DFT results

compound  symmetry  method  remark  ΔEf [eV atom⁻¹]
TiNbO4  Cmmm  r²SCAN  doubtful: it includes the strain energy of another functional's geometry  -3.04
Sb₂Sc₂Se₃Te₃  Cm  LDA  -  -0.72
Ca₂RuO₄ (dicalcium ruthenate)  Cmce  revPBE  doubtful: it includes the strain energy of another functional's geometry  -1.93
ScNbCo2Bi2  R3m  PET-OMat-S (machine-learned potential)  -  -0.25
Al₃Ga₃N₄Sb₂  P3m1  rVV10  -  -0.38
SeTe₃Zn₄  P4̄m2  PBE+D3  -  -0.49
B₅GaN₃P₃  P3m1  PET-OMat-S (machine-learned potential)  doubtful: it includes the strain energy of another functional's geometry  0.28
In12P6As3BiSb2  P1  PET-OMat-S+D3(BJ) (machine-learned potential)  -  -0.09